Calculated properties

Crystal, Symmetry, Case, Method, Mean distance to the nearest neighbour [Å], Distance between the film's outermost nuclei [Å], Shortest distance between two atoms [Å]
In5Sn (10-10), R32, slab thickness = 9.9 Å, PBEsol, 3.125, 7.957, 3.004
YVN2, P63/mmc, "(11-20) surface, 4.6 Å film", r2SCAN, 1.936, 3.553, 1.768
ZnInAsTe, R3m, "(11-20) surface, 6.4 Å film", HSE06, 2.536, 4.829, 2.420
Ti4O5 (001), I4/m, slab thickness = 4.1 Å, r2SCAN, 2.040, 2.483, 2.029